Computed values

Q: What does r2SCAN+rVV10 give for the (010) surface plane of Be₄TeSe₃ in Pmm2, orthorhombic?
A: The specific surface energy is 0.62 J m⁻².

Task: estimate the r²SCAN result for PaCoC in P4₂/mmc, tetragonal.
Answer: magnetic moment 0.00 μ_B/atom

Q: What does r²SCAN give for a neutral manganese vacancy defect in MnV₂S₃ in Immm, orthorhombic (under manganese-rich conditions)?
A: The formation energy is 1.19 eV.

Q: What does r2SCAN+rVV10 give for N₂S₃O₂ in C2/c, monoclinic?
A: The ρ is 2.23 g/cm³, the ΔE vs. competing phases is 309 meV/atom and the E_coh per atom is 3.66 eV atom⁻¹.

Q: What does r2SCANh give for Cu₂Mg₁₃O₁₆ in C2/m, monoclinic?
A: The E_f is -2.59 eV atom⁻¹.

Task: estimate the r²SCAN result for Tl₂SnO₃ in Cmcm, orthorhombic.
Answer: E_f -1.14 eV atom⁻¹

Q: What does derived from HSE06, and from the study of a defect (r2SCAN+rVV10, against HSE06's band edges) give for a substitutional gallium impurity at the germanium site in Cu₂Zn₂Ge₃I₁₂ in P1̄, triclinic?
A: The impurity acceptor level depth, measured from the closest band edge is 1.05 eV.

Q: What does r²SCAN give for Ta₃AuC₂ in P3̄m1, trigonal?
A: The ρ is 15.53 g/cm³, the ΔE vs. competing phases is 9 meV/atom, the E_coh per atom is 7.67 eV atom⁻¹ and the electronic density of states at the Fermi level N(EF) is 0.26 per eV per atom.